With PBEsol, we obtain for zinc-blende SiC a density of 3.215 g/cm3, an average nearest-neighbour interatomic distance of 1.888 angstrom, a cell parameter a of 4.359 angstrom and an avg. NN distance at the C site (4 neighbors) of 1.888 angstrom. Experiment gives it a density of 3.2 g/cm³ (cubic, 298 K) and a = 4.36 Å (β, cubic, 300 K).

With PBE0, we obtain for Ge$_{4}$SSe$_{3}$ [Pm] a computed lowest direct band-gap energy E$_{dir}$ of 2.284 eV.

With PBEsol, we obtain for Au$_{4}$In$_{7}$Sb [Amm2] (pressure: 2 GPa) a mean atomic volume of 23 Å³ per atom.

With r2SCAN, we obtain for a 2D form of Hf$_{2}$Zr$_{3}$S$_{10}$ (ε$_{biax}$ = -2.4% in plane) an EA of 5.3 eV.